DFT results

[r²SCAN+rVV10 with HSE06 band edges] TaSb2 (001) on a Rb2O (100) substrate, lattice match 2 (remark: this method failed a lab check: a barrier's change between two metals on one substrate): Schottky barrier Φn = 2.10 eV, Schottky barrier Φp = 0.642 eV
[r²SCAN+rVV10 with HSE06 band edges] ZrSiO4 (101)/Co (0001) interface: Schottky barrier Φn = 3.01 eV
[r²SCAN+rVV10 with HSE06 band edges] Ag(111) on BaO-ended BaZrO3(001) (cubic perovskite structure): Schottky barrier Φn = 2.53 eV
[r²SCAN+rVV10 with HSE06 band edges] LaCu2 (0001) on a Sr4P2O (101) substrate (remark: this method failed a lab check: a barrier's change between two metals on one substrate): Schottky barrier Φn = 0.526 eV, Schottky barrier Φp = 1.38 eV
[r²SCAN+rVV10 with HSE06 band edges] monolayer PtS2 on MoSi2(110) (remark: this method failed a lab check: a barrier's change between two contacts, against spectra): Schottky barrier Φn = 1.03 eV, Schottky barrier Φp = 1.62 eV
[r²SCAN+rVV10 with HSE06 band edges] WC (10-10) on an Ag3PS4 (010) substrate, lattice match 2 (remark: this method failed a lab check: a barrier's change between two metals on one substrate): Schottky barrier Φn = 1.19 eV, Schottky barrier Φp = 1.10 eV
[r²SCAN with HSE06 band edges] Fe contact on SiGe (001): Schottky barrier Φn = 0.676 eV, Schottky barrier Φp = 0.358 eV
[r²SCAN+rVV10 with HSE06 band edges] Al (100) on a Cu3TaS4 (100) substrate (remark: this method failed a lab check: a barrier's change between two metals on one substrate): Schottky barrier Φn = 0.923 eV, Schottky barrier Φp = 1.92 eV
[r²SCAN+rVV10 with HSE06 band edges] anatase-structured TiO2 (001)/Ta (110) interface: Schottky barrier Φn = 0.0742 eV
[r²SCAN+rVV10 with HSE06 band edges] TiAlN2 (001) [rock salt (100)] on an As2Se3 (010) substrate, lattice match 2 (remark: this method failed a lab check: a barrier's change between two metals on one substrate): Schottky barrier Φn = 0.901 eV, Schottky barrier Φp = 1.06 eV
[r²SCAN+rVV10 with HSE06 band edges] YZn (110) on a c-BN (110) substrate (remark: this method failed a lab check: a barrier's change between two metals on one substrate): Schottky barrier Φn = 2.75 eV, Schottky barrier Φp = 3.04 eV
[r²SCAN+rVV10 with HSE06 band edges] Bi (0001) contact to single-layer InSe (remark: this method failed a lab check: a barrier's change between two contacts, against spectra): Schottky barrier Φn = 0.231 eV, Schottky barrier Φp = 2.18 eV